Calculated properties

When Rh2P (Fm-3m) is calculated with PBEsol (remark: not checked against measurements), the e-ph coupling constant is 0.178, the electron–phonon transport coupling parameter is 0.166 and the logarithmic average phonon frequency ω_log is 20.0 meV.
When MeNH2 adsorbed on hydroxylated monoclinic ZrO2(-111), with 4.5 bridging OH per nm² (adsorbed without dissociation, 0.75/nm²) is calculated with HSE06-D3//r2SCAN+rVV10 (remark: not checked against measurements; a bond of the surface opens), the Ead (negative values indicate attraction to the surface) is -1.45 eV.
We ran transition-state theory on HSE06-D3(BJ)//r2SCAN+rVV10 on H2O adsorbed on a full inhibitor layer of methanesulfonic acid (bound by MeSO3H + OH* → CH3SO3* + H2O; 3.4 per nm²) on amorphous SiO2 with 4.1 OH per nm² (1.45 nm² cell, gas at 10 Pa) (remark: r2SCAN+rVV10 missed its lab check on layers' densities and losses; one patch of a glass that a learned potential made; the slab has a lower form) and found that its base-10 logarithm of the equilibrium fractional coverage of the intact adsorbate at 250 °C, without reactions is -6.1.
We ran rev-vdW-DF2//r2SCAN+rVV10 on the removal of one surface atom as SiCl4(g) on Si(110) bearing one H per top Si atom, following adsorption of 4.8 HCl per nm² (1.25 nm^2 surface supercell) (remark: not checked against measurements; a rebuilt layer, which a real surface needn't reach; an upper bound) and found that its energy cost of removal at the easiest site found, with any ligands abstracted from the surface is 2.12 eV.
We ran r2SCAN+rVV10 on a w-Al0.67Sc0.33N(0001) capacitor (Al(111) electrodes, shorted, V = 0) (8 cation planes thick, ordered alloy with zigzag chains of the rarer cation, fcc Al strained to fit the film, abrupt single-domain model, with 1/3 F added for each outermost cation at its top interface, polarized toward the top interface, planes counted from the interface that the polarization points away from) (remark: not checked against measurements; an electrode reconstructed) and found that its N(EF) in cation plane 7 is 0.0043 per eV per cation and its N(EF) in cation plane 8 is 0.052 per eV per cation.
When SnO2 (P42/mnm) doped on the O site at an atomic ratio H/(H+O) of 3.12% (1.7×10²¹ cm⁻³) (without spin-orbit coupling, periodic arrangement of neutral dopant atoms, undoped bulk r2SCAN cell dimensions) is calculated with r2SCAN (remark: the same calculation in HSE06 missed its lab check), the Drude effective mass in the c direction of the dopant-free host with the same number of electrons in rigid bands is 0.399 mₑ and the optical mass tensor component normal to c for undoped host bands rigidly filled to the same electron density is 0.489 mₑ.
When the overall ALD reaction Mo(PF3)6(g) + 12 NH3(g) → Mo(s) + 6 N2(g) + 6 PH3(g) + 18 HF(g) is calculated with optB88-vdW//rev-vdW-DF2 (remark: this method missed its lab check, putting depositions too far uphill), the electronic energy change of the reaction, ΔE is 21.68 eV, the free energy of reaction, ΔGr, at 200 °C and a partial pressure of 1 bar for each gas is 7.09 eV, the free energy of reaction, ΔGr, at 300 °C and a partial pressure of 1 bar for each gas is 4.58 eV and the free energy of reaction, ΔGr, at 400 °C and a partial pressure of 1 bar for each gas is 2.07 eV.
When a C atom (bonded to 1 O at 1.40 Å and 3 C at 1.63 to 1.67 Å; bonded to the added O; 0.9 Å into the 4H-SiC from the interface at the Si face (0001) of 4H-SiC) at a C dangling bond (backed by three C, a C on a Si site of the top layer) with added OH (charge 0; 0.2 Å into the amorphous SiO2 from the interface at the Si face (0001) of 4H-SiC) in a stack of SiO2/4H-SiC (polar faces, model 4) is calculated with r2SCAN ΔSCF on HSE06 geometries (remark: atoms' shifts narrowly missed their lab check; one small model of the interface), the shift in the carbon 1s core-electron binding energy from its mean inside the pristine 4H-SiC is 4.24 eV.
When the reaction [C2H3O2]* + HfCl4 → Cl* + [C2H3O2]HfCl3 at a full inhibitor layer of acetic acid (bound by AcOH + OH* → C2H3O2* + H2O; 3.4 per nm²) on amorphous WO3 surface bearing 4.1 OH groups per square nanometer, a model of the native oxide on W metal (cell footprint 1.46 nm², gas pressure set to 10 Pa) is calculated with transition-state theory on r2SCAN+rVV10 (remark: not checked against measurements; an unconfirmed saddle; one patch of a glass that a learned potential made; with estimated vibrations), the log10 A (s⁻¹), reaction from the adsorbed state, 250 °C is 13.1 and the decadic logarithm of the rate coefficient in s⁻¹ for reaction out of the adsorbed state at 250 °C is -6.9.
When a surface Zn atom (bonded to 3 O, and to Cl of the adsorbate; 1.7 Å below the adsorbate-free surface's top heavy atom) beside reacted SiH2Cl2 (split into ClH2Si (on O and Zn) and Cl (on Ga)) on pristine surface of amorphous InGaZnO4 (adsorbed at a surface density of 0.86 × 10¹⁴ per cm²) is calculated with HSE06 ΔSCF on r2SCAN+rVV10 geometries (remark: its lab check passed, but had no case like this; one small patch, and a learned potential made the glass; other products may be lower), the Zn 2p3/2 CLS relative to the substrate component is 0.52 eV.
When a substitutional Na impurity at the Ti site in tetragonal BaTiO3 (P4mm) is calculated with HSE06 (remark: the perfect host is probably unstable at 0 K; a charge may not be stable; the host's gap is unsure), the transition level ε(0/1+) measured from the VBM is 0.05 eV and the transition level ε(0/1+) measured down from the CBM is 3.32 eV.
When a substitutional Rh impurity at the Ga site in wurtzite GaN (defects of charge +2 at 1×10²⁰ cm⁻³, no scattering by free electrons or holes, mean over crystal directions) is calculated with r2SCAN + T-matrix and Boltzmann transport (remark: this method missed its lab check on dopants that give free carriers; the defect's scattering is probably a little low), the κ_lat(200 K) is 200 W/(m·K), the κ_lat(400 K) is 98.4 W/(m·K) and the κ_lat(600 K) is 68.9 W/(m·K).
When w-AlN with 8.33% Y on the cation sublattice, ordered as complete columns parallel to c (Al44Y4N48 cell at its equilibrium lattice parameters) is calculated with PBEsol (remark: the same calculation in r2SCAN+rVV10 missed its lab check), the electromechanical coupling coefficient k_t² is 8.1 %.
When the aqueous SiH(NH2)2-NHSiH3 + H2O reaction (Si–N cleavage, cluster model of hydrogen-rich nitride or polysilazane) (associative pathway in pure water, 3 extra explicit H2O) is calculated with DLPNO-CCSD(T)/CBS//B3LYP-D4 plus ωB97M-V/SMD solvation (remark: this method missed its lab check), the ΔG‡ of TS4 (Si–N bond scission) measured from the separated reactants at 25 °C is 16.3 kJ mol⁻¹ and the Gibbs free energy change from the separated reactants to the product complex at 25 °C is -42.1 kJ mol⁻¹.
When a free-standing (011) film of 8 cation layers cut from monoclinic (P21/c) Hf0.5Zr0.5O2 (Hf and Zr in alternate planes, with 3 × (O replaced by NH) on each face per 38 Å² cell) is calculated with r2SCAN+rVV10 (remark: the same calculation in HSE06 missed its lab check; sensitive to the arrangement of H; the k-mesh can miss a band edge), the ionisation energy I from bulk Ev at the face with higher E_vac is 5.65 eV and the ionization energy (IE) from the bulk VBM to the lower of the two faces' vacuum levels is 5.62 eV.
When a substitutional Ti impurity at the Hf site in orthorhombic HfO2 (Pca21) (N↑ − N↓ equivalent to 1 μB at q = +1 and 0 μB at q = 0) is calculated with HSE06 (remark: the same atoms are lower as another defect; from an extrapolated curve; such values missed their lab check), the reorganization energy in charge state +1, from the optimized geometry of charge state 0 is 1.09 eV and the Huang-Rhys parameter for charge state +1, from the relaxed geometry of charge state 0 is 31.